compound, symmetry, case, theory, remark, result
isolated Cr⁰–Sr⁰ atom pair, -, most stable electronic state found within the spin-unrestricted approach, scalar-relativistic r2SCAN, -, ⟨S²⟩(R = 0.6 Å) 0.00; ⟨S²⟩(R = 0.7 Å) 0.00; ⟨S²⟩(R = 0.8 Å) 0.00; ⟨S²⟩(R = 0.9 Å) 0.00; ⟨S²⟩(R = 1 Å) 2.00; ⟨S²⟩(R = 1.1 Å) 2.00
"hydroxylated monoclinic HfO₂(1̄11) surface (2.3 terminal OH/nm², 2.3 bridging OH/nm²)", -, "Cl atom (bonded to B, and to Hf of the surface; one of 2 alike) of intact adsorbed BCl3, areal coverage of 0.76 per square nanometer", HSE06 ΔSCF on r2SCAN+rVV10 geometries, not checked against measurements; a bond of the surface opens, Cl 2p3/2 binding energy shift relative to Cl bonded to B in gas-phase BCl₃ -2.76 eV
"(Zn, Si)-codoped w-AlN with Zn on 8.33% and Si on 8.33% of cation sites", -, "film orientation (0001), 0% biaxial strain, single quasi-random Al₄₀Zn₄Si₄N₄₈ supercell, mono-domain", r2SCAN, not checked against measurements, "piezoelectric coefficient e33 1.34 C m⁻²; piezoelectric coefficient e31 -0.55 C m⁻²; piezoelectric coefficient e15 -0.30 C m⁻²; effective piezoelectric stress coefficient e31,f of a clamped film -0.92 C m⁻²"
interstitial O in amorphous In-Ga-Zn-O with an In:Ga:Zn atomic ratio of 1:3:6, -, "at a site where it rests at charge 0 as a peroxide ion, with O bonded to Ga at 2.25 Å, In at 2.27 Å, and O bonded to Ga at 1.92 Å, Zn at 2.03 Å, Zn at 2.27 Å", r2SCAN, "a learned potential made the glass; not checked against measurements, and a related check on crystals missed; the RPA puts such levels lower in energy; one site in one model", charge-state transition level (0/-2) under the CBM 0.69 eV
AlN, P6₃mc, "ordered Cd-for-Al substitution (1 per 8 Al sites), wurtzite phase, neutral Al₇CdN₈ cell with P3m1 symmetry, sheared on the (101̄0) plane in the [1̄21̄0] direction, all other stresses relaxed to zero", r2SCAN, -, Cauchy shear stress at 21% shear strain 15.6 GPa; Cauchy shear stress at 24.5% shear strain 15.9 GPa; Cauchy shear stress at 26.2% shear strain 15.6 GPa; Cauchy shear stress at 28% shear strain 14.1 GPa
amorphous Si₃N₄ slab bearing 4.3 NH₂ and 4.3 NH per square nanometer of surface, -, "etch step (*N)3Si(NH2) + H2O(g) → (*N)2Si(NH2)(OH) + *NH (H2O breaking the Si-N back bond), Si center with Si-N distances of 1.72, 1.75, 1.77 and 1.77 Å before reaction, 1.77 Å bond cleaved, 1.16 nm² simulation cell", r2SCAN+rVV10, "one patch of a glass that a learned potential made; one site of one small amorphous model; the surface is metastable, as it has a lower form", zero-point contribution to the activation barrier measured from the adsorbed reactant -0.07 eV; transition-state ZPVE relative to that of the separated reactants 0.04 eV; vibrational zero-point correction to ΔE_ads of the unreacted molecule 0.11 eV
"amorphous multicomponent oxide with In, Ga and Zn cations in a mole ratio of 2:2:1", -, "28 In atoms, non-defective cell, melt-quench realization 6", r2SCAN, not checked against measurements; a learned potential made the glass, "initial-state In 1s core-level shift (CLS) from the mean binding energy of all In sites, averaged over the 18 with 5 O nearest neighbours 0.00 eV; initial-state In 1s core-level shift (CLS) from the mean binding energy of all In sites, averaged over the 9 with 6 O nearest neighbours -0.06 eV"
"HF-adsorbed fluorinated m-ZrO₂(1̄11) (rearranged, with surface F, 6.0 HF/nm²)", -, simulation cell with a 1.33 nm² cross-section parallel to the surface, r2SCAN+rVV10, "a rebuilt layer, which a real surface needn't reach; from a provisional projection", mean ICOHP for H-O pairs where the added H binds to 1 O -9.09 eV; mean H-O bond order (ICOBI) for added H bonded to 1 O 0.72
interstitial oxygen in amorphous InGaZnO₄, -, "at a site where it rests at charge 0 as a peroxide ion, with O bonded to Ga at 1.85 Å, In at 2.28 Å, In at 2.29 Å, and O bonded to Zn at 1.96 Å, In at 2.22 Å", HSE06, "a learned potential made the glass; not checked against measurements, and a related check on crystals missed; one site in one model", charge-state transition level (0/-2) referenced to the VBM 1.47 eV
addition reaction VOCl₃ + H₂ → VH(OH)Cl₃ in the gas phase, -, -, transition-state theory with Eckart tunneling on CCSD(T)//ωB97X-D3(BJ), "not checked against measurements; may be far slower at low pressure; its basis overbinds saddles with such heavy atoms, so the barrier is probably too low", log10 of the high-pressure-limit rate constant (cm³ molecule⁻¹ s⁻¹) at 100 °C -39.6; log10 of the high-pressure-limit rate constant (cm³ molecule⁻¹ s⁻¹) at 200 °C -33.9; log10 of the high-pressure-limit rate constant (cm³ molecule⁻¹ s⁻¹) at 300 °C -30.2; log10 of the high-pressure-limit rate constant (cm³ molecule⁻¹ s⁻¹) at 400 °C -27.5
monocation [LaF(OH)(H₂O)₆]⁺ in water solution, -, "distorted dodecahedral, singlet", ωB97M-V/SMD//B3LYP-D4 with no outer waters, -, intrinsic atomic orbital (IAO) charge of the La atom 1.71 e; q_IAO(F ligand) -0.70 e; average H2O ligand charge (IAO) 0.10 e; hydroxide ligand IAO charge -0.62 e; max q_IAO(H) 0.427 e
polar orthorhombic (Pca21) ZrO₂ with Y on 6.25% of the cation sites and compensating vacancies on 1.56% of the O sites, -, "(001) film with εxx = εyy = -1% in the film plane, one Zr₃₀Y₂O₆₃ SQS supercell, homogeneous reversal via space group Pbcm, O atoms traversing the cation planes", r2SCAN+rVV10, -, mean displacement of the anion sublattice relative to the cation sublattice 0.714 Å; average dynamical charge per anion along the switching path -1.98 e
gas-phase dissociation Zn(OMe) → Zn + OCH3, -, -, PBE0-D3(BJ)//ωB97X-D3(BJ), not checked against measurements, "bond strength (BDE, 0 K) 1.08 eV"
W in place of one Rh atom 0.7 Å below the stepped Rh(211) surface, -, -, BEEF-vdW on rescaled rev-vdW-DF2 geometries, the same calculation in rev-vdW-DF2 missed its lab check on pure metals, W-for-Rh substitution energy vs. solid tungsten and rhodium -0.60 eV; segregation energy ΔE_seg referenced to a like site 4.5 Å beneath the surface (negative values favour this site) 0.26 eV
a-ZrO₂/a-Al₂O₃ stack, -, Al atom (bonded to 1 H at 1.71 Å and 5 O at 1.82 to 1.92 Å; bonded to the added H; 0.1 Å into the amorphous Al2O3 from the interface) at interstitial H (charge -1; 0.3 Å into the amorphous ZrO2 from the interface) in a stack, PBEsol ΔSCF on HSE06 geometries, atoms' shifts narrowly missed their lab check; one small model of the interface; the frozen core made Al's shifts 12% off in test molecules, EB − ⟨EB⟩ for Al 2p (average taken inside the amorphous Al₂O₃ without the defect) -1.33 eV; initial-state contribution to the Al 2p core-level shift relative to the mean line position inside defect-free amorphous Al₂O₃ -0.82 eV; final-state contribution to the Al 2p core-level shift relative to the mean line inside defect-free amorphous Al₂O₃ -0.51 eV
OH-terminated a-WO₃ (4.1 OH/nm²) as a model for tungsten native oxide, -, "reaction RuCpEt(CO)2 → Ru(C5H5)Et(CO)* + CO (RuCpEt(CO)2 = dicarbonyl(cyclopentadienyl)(ethyl)ruthenium), cell footprint 1.46 nm²", HSE06-D3(BJ)//r2SCAN+rVV10, "r2SCAN+rVV10 missed its lab check on barriers; its electronic state is in doubt; may be too low, as electrons probably enter the slab's coarsely sampled conduction band; one patch of a glass that a learned potential made", barrier height measured from the adsorbed state 2.33 eV; transition-state energy relative to the separated reactants 1.37 eV
"process e⁻ + Mo(OH)₂ → Mo(OH) + OH⁻ (dissociative attachment, gas phase)", -, -, PBE0-D3(BJ)//ωB97X-D3(BJ), not checked against measurements, reaction threshold energy from thermochemistry at 0 K 2.58 eV
BI₃ adsorbate on the (101) surface of α-cristobalite SiO₂ with a single silanol coverage of 4.9 per nm², -, "intact molecule, surface coverage 0.61 nm^-2", RPBE-D3//r2SCAN+rVV10, the same calculation in r2SCAN+rVV10 missed its lab check, ΔE_ads (negative means binding) -0.68 eV
SiH3 adsorbed on Ir(111) precovered with 7.8 Si per nm², -, 1.03 nm² cell, rev-vdW-DF2, -, Bader charge on the adsorbate (net) 0.26 e; ΔΦ (after minus before adsorption) -0.28 eV; highest harmonic wavenumber of the adsorbate 2175 cm⁻¹
Pca21-phase ZrO₂ doped with 6.25% Y and 3.12% Ti (cation-site basis) and containing 1.56% compensating O vacancies (O-site basis), -, "zero stress, single Zr₂₉Y₂TiO₆₃ SQS, single domain, axis 1 ∥ long axis, axis 3 ∥ P (fluorite reference)", LDA, not checked against measurements, C44 77 GPa; C55 80 GPa; C66 114 GPa
cluster of 6 Ti atoms on W(110), -, "most stable configuration found, no reaction with the surface", r2SCAN+rVV10, this method missed its lab check, "average adatom–adatom binding energy per atom of the cluster, isolated-adatom reference (positive = attractive) 0.21 eV; energy required to detach a single atom from the cluster onto the bare surface as an isolated adatom 0.35 eV; E/atom above the bulk metal -0.47 eV; cohesive energy per atom of the adsorbed cluster, including its bonding to the surface, vs. free atoms (positive = bound) 5.35 eV; energy required to break up into separate 4- and 2-atom clusters on the surface 0.57 eV; energy required to break up into separate 3- and 3-atom clusters on the surface 0.58 eV"
"SiO₂ (amorphous, Si:OH = 6:1, model formula Si₃₆O₇₅H₆)", -, "one CO molecule, diffusion bottleneck in one simulation cell, ring of 12 Si + 12 O, center 0.5 Å from the nearest unperturbed host atom, closest contact d(C–H) = 2.50 Å", transition-state theory on r2SCAN+rVV10, "not checked against measurements; the glass is a bond-switching model; the top is approximate, as no saddle converged; uncertain by an order of magnitude or more; a real film may be far more permeable", "log10 permeability coefficient (mol m⁻¹ s⁻¹ Pa⁻¹) for that cell at 25 °C, dilute gas -25.8; log10 permeability coefficient (mol m⁻¹ s⁻¹ Pa⁻¹) for that cell at 200 °C, dilute gas -21.7; log10 permeability coefficient (mol m⁻¹ s⁻¹ Pa⁻¹) for that cell at 400 °C, dilute gas -19.6"
Pca21-phase HfO₂ doped with 6.25% Al and 6.25% Y (cation-site basis) and containing 3.12% compensating O vacancies (O-site basis), -, "fully relaxed, one Hf₂₈Al₂Y₂O₆₂ SQS, uniform shift-across (SA) switching path through Pbcm, O passing through the cation planes", PBEsol, the same calculation in r2SCAN+rVV10 missed its lab check; the polar phase is strongly distorted; real films switch at far lower fields, "intrinsic coercive field for forward switching, from the steepest slope of the energy path 15.1 MV/cm; intrinsic coercive field from max. dE/dP along the path, backward switching 14.4 MV/cm"
dissociative electron attachment to gas-phase VBr₂ yielding VBr⁻ + Br, -, -, PBE0-D3(BJ)//ωB97X-D3(BJ), not checked against measurements; a ground state's spin is unsure, reaction threshold energy from thermochemistry at 0 K 3.05 eV